First-principles data

Crystal & System & Method & Remark & Energy of the transition state relative to the gas-phase reactant [eV] \\
\hline
reaction Rh(EtCp)(chd)* → Rh(chd)* + (EtCp)* on Rh(111) precovered with 10.2 H per nm² & 1.57 nm² cell, chd: 1,3-cyclohexadiene & rev-vdW-DF2 & this method missed its lab check on clean surfaces' barriers; any barrier to entering the layer is left out; DFT didn't follow the whole path; the saddle is mainly another motion than the bond's breaking & -0.74 \\